Calculated properties

(Ge,Ti)-codoped Hf$_{0.5}$Zr$_{0.5}$O$_{2}$ in the non-polar Pbcn phase, with Ge on 3.12% and Ti on 3.12% of cation sites, fully relaxed, single Hf$_{15}$Zr$_{15}$GeTiO$_{64}$ SQS | r²SCAN+rVV10 (remark: not checked against measurements) | energy relative to the polar Pca21 phase 54.6 meV per formula unit
aqueous cleavage of the Zn-O bond of Zn(OH)(H2O)2-OSn(OH)3 (a cluster model of an oxide of In, Ga, Zn or Sn, such as IGZO or ITO) by H2O2 (keeping its O-O bond), 3 additional explicit waters, etchant concentration 1 mol/L, via initial coordination of the entering group to the metal | PBE0-D3(BJ)/SMD//B3LYP-D4 (remark: this method missed its lab check; the change with temperature is unreliable; the metal has fewer neighbors than in many solids, so may react far more easily than its film; the metal may hold too few waters; ωB97M-V's barriers on metals are below measured ones; forms with a further bridge, which can be much lower, were left out) | log10 of the Eyring rate per bond in s⁻¹ (80 °C, 1 mol/L of etchant) 6.4
GaN(10-10) with one NH$_{2}$ on each top Ga and one H on each top N, after 1.0 NH$_{2}$ per nm² are replaced by Cl, 0.99 nm² supercell | RPBE//r²SCAN+rVV10 | shift of the vacuum level from the unmodified surface (against the potential deep in the slab) 0.41 eV
an O vacancy near the interface of Al2O3 on In-terminated InP(001), 3.5 Å into the amorphous Al2O3 from interface 1, the upper cation-terminated (001) face of InP against Al2O3, at a site bonded to 3 Al | r2SCAN meta-GGA (remark: one site in one model; a metastable level in HSE06; the same calculation in HSE06 missed its lab check) | transition level above valence band of InP (+1/0) 0.59 eV
2H-MoTe$_{2}$ (P63/mmc) with a substitutional Hf_Mo density of 5.4×10²⁰ cm⁻³ (4.17% of the Mo sublattice), 3D bulk layered phase, charge-neutral ordered dopants, undoped r2SCAN+rVV10 cell, mm2 dopant site, no spin-orbit | TASK on r²SCAN+rVV10 geometries (remark: not checked against measurements; another form is close in energy, and other methods may prefer it) | shift of the valence band edge on doping (aligned at the host's cores) 0.089 eV | spectral weight kept by the valence band edge 69 % | share of the valence band edge on Hf 2.5 % | spin splitting of the valence band edge (minority minus majority) 0.208 eV | shift of the conduction band edge on doping (aligned at the host's cores) 0.026 eV | spectral weight kept by the conduction band edge 90 %
amorphous gallium-zinc oxide (5:1 Ga:Zn), O atom (bonded to 3 Ga; 3.01 Å from the defect) at an O vacancy (charge 0; the missing O was bonded to 2 Ga and 1 Zn; nearest metals Ga at 1.6 Å, Ga at 1.6 Å, Zn at 2.3 Å, Ga at 2.9 Å and Ga at 3.2 Å) | r2SCAN meta-GGA (remark: not checked against measurements; a learned potential made the glass; with the core hole its sign may differ) | initial-state O 1s binding-energy shift (relative to its element's mean in the defect-free film) -0.43 eV | initial-state O 1s binding-energy shift (relative to the same atom without the defect) -0.13 eV
Mo(NH)F_ads + H_ads → Mo(NH)_ads + HF_ads on Mo$_{2}$N(001) (β phase, Mo/N-terminated) | harmonic transition-state theory on r²SCAN+rVV10//rev-vdW-DF2 (remark: the same calculation in rev-vdW-DF2 missed its lab check on barriers) | log10 of the forward rate constant in s⁻¹ (200 °C, per site at unit coverages) -17.0 | log10 of the forward rate constant in s⁻¹ (300 °C, per site at unit coverages) -11.6 | log10 of the forward rate constant in s⁻¹ (400 °C, per site at unit coverages) -7.8
interstitial H in amorphous In-Si oxide (In:Si = 14:1), 18 sampled sites that can trap electrons, Fermi level at the conduction band minimum | DD-PBE0 (remark: a learned potential made the glass; not checked against measurements) | share of sites whose stable charge is +1 100 %
α-cristobalite SiO2(101) with 4.9 single silanols per nm², C atom (in C12H14O3Y; bonded to 3 C and Y; C-C 1.41 to 1.49 Å, C-Y 2.71 Å) of the adsorbed product of the step O-Y(MeCp)2* + O3 → O-Y(MeCp)(MeCpO3)* (earlier: Y(MeCp)3 binds at O-H and loses MeCp as MeCpH), coverage 0.61 per nm² | r²SCAN ΔSCF on r²SCAN+rVV10 geometries (remark: its lab check passed, but had no case like this; the product may have lower forms) | core-level C 1s binding energy (from the vacuum level of the adsorbate-free surface, calibrated to one measured line) 290.36 eV
Si_2O≡Si dangling bond near the Si(001)/Al$_{2}$O$_{3}$ interface, 0.6 Å into the Si from interface 2, the lower (001) face of Si against Al2O3, total charge 0, reaction: Si-H + HF → Si-F + H2 | r²SCAN+rVV10 (remark: one path at one site in one model; not checked against measurements) | energy of the initial state relative to the neutral passivated site alone and HF in the gas -0.13 eV | energy of the final state relative to the neutral passivated site alone and HF in the gas -1.32 eV | reaction energy from separated reactants to separated products -1.41 eV
cubic In$_{2}$O$_{3}$ (space group Ia-3) in which H replaces 1.04% of the O atoms (4.8×10²⁰ cm⁻³), regularly spaced neutral dopants, constrained to the pristine r2SCAN cell, no SO coupling | LAK on r²SCAN geometries (remark: the same calculation in HSE06 missed its lab check) | calculated change in the band gap on doping (between the host-like band edges) 0.109 eV
isolated slab with 6 metal-atom layers built from bulk P42/nmc ZrO$_{2}$ in the (101) orientation, a × b × c = 3.6 × 3.6 × 5.2 Å for indexing, unterminated, 1 Y_Zr and 1 H_i in a 45 Å² surface cell, dopants in the surface-most cation layer | r²SCAN+rVV10 (remark: this method missed its lab check; the doped film is only metastable with the dopants in the middle) | segregation energy from the film's middle (negative if favorable) -1.998 eV per Y
4H-silicon carbide, interstitial fluorine atom complexed with magnesium at the silicon position, 4H polytype, charge +1, C1 but nearly Cs symmetry, local vibrational mode: the highest of 5, mostly of atoms other than the defect's F and Mg, in a phonon gap | RPBE at r²SCAN's lattice (remark: its lab check passed, but had no case like this; the ground state's spin is unsure) | harmonic wavenumber 686 cm-1
amorphous 1:3:6 indium-gallium-zinc oxide, O atom (bonded to 1 In and 3 Zn at 1.94 to 2.36 Å), non-defective cell, melt-quench realization 8 | r²SCAN with semicore states (remark: such values missed their lab check; a learned potential made the glass) | quadrupole coupling C_Q of ¹⁷O -2.77 MHz
potassium- and Nb-codoped perovskite BaTiO$_{3}$ (1 K for Ba, 1 Nb for Ti, 8 f.u.), stress-free monoclinic Cm structure, one SQS configuration | r²SCAN+rVV10 (remark: not checked against measurements) | effective coordination number of K 11.9 | largest displacement of K from its ideal site 0.10 Å | mean bond length of Ti 1.948 Å | shortest bond of Ti 1.839 Å | effective coordination number of Ti 5.1 | largest displacement of Ti from its ideal site 0.23 Å
reaction Mo(PhEt)2* → Mo(cyclo[C(CHCH3)CHCHCHCHCH])(PhEt)* + H* on Mo(110) precovered with 9.1 H per nm², 1.75 nm² cell, PhEt: ethylbenzene | r²SCAN+rVV10//rev-vdW-DF2 (remark: the same calculation in rev-vdW-DF2 missed its lab check on clean surfaces' barriers) | activation barrier from the adsorbed reactant 0.33 eV
ferroelectric orthorhombic hafnia, nitrogen at the oxygen position, 3-coordinate O site, mean O–Hf bond length 2.10 Å, spin-only moments 1 μB (charge +2) and 0 μB (charge +1), charge +1 in a higher-lying local minimum | DD-r²SCAN (remark: such barriers missed their lab check, and real ones can be far lower) | classical capture barrier from the configuration-coordinate curves (electron capture at charge +2) 2.30 eV | Marcus capture barrier (electron capture at charge +2) 1.82 eV | classical capture barrier from the configuration-coordinate curves (hole capture at charge +1) 0.33 eV | Marcus capture barrier (hole capture at charge +1) 0.31 eV
bare iridium (111) substrate, band of the up-and-down vibration of H bonded to three Ir (one mode per cell) at the reacting site before the step NMe2* + H* → HNMe2 (earlier: HNMe2 dissociates at a bond to H), 1.0 nm² surface cell | r²SCAN+rVV10 (remark: not checked against measurements) | infrared intensity (per cell, field normal to the surface) 0.0 km/mol
monoclinic gallium(III) oxide, tin at the gallium position complexed with lithium at the gallium position, charge +1, spin 1, on the Ga site with 4 O at a mean 1.84 Å and the Ga site with 6 O at a mean 2.00 Å, about Cs symmetry, nucleus: Ga with 4 O at 1.81 to 1.89 Å, 1.89 Å from the atom with the most spin, mean of 2 alike | r²SCAN on HSE06 geometries (remark: the isotropic part lacks core polarization; in a test radical the isotropic part was over 25% off the all-electron value) | isotropic ⁶⁹Ga hyperfine coupling a -41.1 MHz | axial ⁶⁹Ga hyperfine coupling b (A∥ = a + 2b) 0.68 MHz
amorphous In-Ga-Zn oxide (In:Ga:Zn = 10:1:1), O atom (neighbours In at 2.15 Å (which has 5 O), In at 2.23 Å (5 O), In at 2.29 Å (6 O), In at 2.33 Å (5 O)), defect-free, quenched sample 6 | r²SCAN ΔSCF (remark: not checked against measurements; a learned potential made the glass) | core-level O 1s binding-energy shift (relative to its element's mean in the defect-free film) 0.13 eV
hydroxylated α-Al2O3(0001), with 15.3 bridging OH per nm², band of the scissor of CH2 bonded to two C (mixed with the bend of CH bonded to two C and Ru; 2 modes per cell) at the reacting site after the step Ru(chd)(CO)3 → Ru(chd)(CO)2* + CO (chd = 1,3-cyclohexadiene), 1.4 nm² cell | rev-vdW-DF2 (remark: such values missed their lab check in r2SCAN+rVV10; the product may have lower forms) | harmonic wavenumber (intensity-weighted mean) 1446 cm-1
wurtzite ZnO(10-10) face after fluorination to 11.9 F atoms per nm², Si atom (bonded to N and 3 C) of intact adsorbed SiMe3(NMe2), surface coverage 0.75 nm⁻² | r²SCAN+rVV10 (remark: the surface is metastable, as it has a lower form; a bond of the surface opens) | bond length Si-N 1.83 Å | shortest bond length Si-C 1.86 Å | longest bond length Si-C 1.87 Å | height above the adsorbate-free surface's top heavy atom 2.4 Å
AlMo$_{3}$ in Pm-3n, no. 223, interstitial carbon atom, CH$_{4}$ and H$_{2}$ partial pressures of 1 bar each, compound formation neglected | PBEsol on rescaled r²SCAN geometries (remark: not checked against measurements) | log10 of the solubility in C atoms per host atom (100 °C) -40.8 | log10 of the solubility in C atoms per host atom (400 °C) -19.9 | log10 of the solubility in C atoms per host atom (800 °C) -10.1
isolated Al adatom at the A step of stepped Pd(111) (square microfacet) | transition-state theory on PBEsol (remark: the same calculation in r2SCAN+rVV10 missed its lab check on barriers; the adatom is metastable, as it's lower once it enters or rearranges the surface; only a scale, as the barrier is under 3 kT) | rate per path of hopping on the terrace (400 °C) 2.5e+11 s⁻¹